Computed values

Formula & Symmetry & System & Method & Remark & Result \\
\hline
Tl₃AsS₃ & R3m, No. 160 & Sn_{As}, under +1.6% of biaxial strain in the (0001) plane, 1 in 4 & PBE0@PBE & doubtful & calculated largest spacing between adjacent energy levels near the Fermi level 0.951 eV \\
In₃Sn & P4/mmm, No. 123 & Pb_{Sn}, 1 in 8 & vdW-DF3-opt2 & - & substitution energy -0.04 eV \\
CoPtNi₂ & P4/mmm, No. 123 & Ni_{Pt}⁰, 32-atom cell, from the pure elements & PBEsol & - & defect formation energy 0.42 eV \\
Hf4FeCu3 & Pmmm & - & MS1 & - & DOS within ~0.4 eV of EF 0.800 states/eV per atom \\